Calculated properties

Formula & Space group & Case & Functional & Result & experiment \\
\hline
Ni3In & P63/mmc & - & DFT (r2SCAN) & lattice parameter a 5.290 Å; lattice constant c 4.180 Å & a = 5.32 Å (Ni3Sn type) \\
SrCuCrAs₂ & I4̄m2 & Zr_Sr defect, 1 out of 5 & r²SCAN+rVV10 & density of states within about 0.4 eV of the Fermi energy 0.358 states/eV per atom; DOS spin polarization near EF 82.04 %; total magnetic moment per cell 17 Bohr magnetons; maximum spin magnetic moment on a single atom 3.495 Bohr magnetons & - \\
AgGa₂AsSe₂ & I4̄m2 & - & DFT (r2SCAN) & V/N 24.2 Å^3/atom & - \\
Ga₆Se₅S & Cm & atomically thin sheet, 1-layer slab & rVV10 & conduction-band effective mass 0.16 mₑ & - \\